Simulation summary

1. (111) face of silicon with F at a coverage of 0.9 nm⁻² substituting for Cl in an original termination of one Cl per outermost atom, recoil ejection of SiF from the surface, 1.15 nm² cell, 0 K, one simulation of a 7.732 eV kick along the outward normal to the whole SiF unit, which is anchored by 3 Si-Si bonds and whose Si sits 2.07 Å below the top atom: r²SCAN molecular dynamics restoring force on SiF at 113.59 fs 0.38 eV/Å, restoring force on SiF at 139.74 fs 0.25 eV/Å
2. TiTaN₂ (I4₁/amd), Zn diffusion by exchange with a vacancy, alloy with ordered site occupancy, diffusing atom at a N lattice site, forming a pair with a missing N atom: PBEsol on r²SCAN geometries (remark: the same calculation in r2SCAN missed its lab check; diffusion in real samples may be far faster) diffusion activation energy at the equilibrium vacancy concentration, N₂ reference 4.58 eV